bare rutile GeO2(110), etch step *GeCl2 + HCl(g) → *GeCl2-Cl + H (on 1 O) (HCl splitting its H-Cl bond; once the site has reacted with 2 HCl), 1.07 nm² cell by r²SCAN+rVV10 (remark: sensitive to the slab's thickness) → Ge-Cl distance at the transition state (a bond that the reaction forms) 2.59 Å, scissile Cl–H bond length in the transition structure 1.56 Å, TS imaginary frequency (lower bound) 542 cm^-1
Ge(100)-(2×1), with one SH and one H on each dimer, and every SH on the same side of the row, etch step (*Ge)2(*GeH)Ge(SH) + HCl(g) → (*Ge)2(*GeH)GeCl + H2S(g) (HCl replacing SH), at the Ge that starts bonded to S at 2.27, Ge at 2.45, Ge at 2.46 and Ge at 2.51 Å, whose 2.27 Å bond breaks, 1.28 nm² cell by r²SCAN+rVV10 → Ge-Cl distance at the transition state (a bond that the reaction forms) 2.63 Å, S-H distance at the transition state (a bond that the reaction forms) 1.35 Å, scissile Cl–H bond length in the transition structure 2.53 Å, scissile Ge–S bond length in the transition structure 2.53 Å